First-principles data

Compound & Symmetry & Method & Limiting solar efficiency of a film 100 nm thick [%] \\
\hline
Ba2CuO3 & Cmcm & an independent-particle absorption spectrum (r2SCAN+U) & 16.0 \\
WCuBa$_{2}$O$_{6}$ & I4/mmm & an independent-particle absorption spectrum (r2SCAN+U) & 12.8 \\
Sr2CuO3 & Immm & an independent-particle absorption spectrum (r2SCAN+U) & 21.8 \\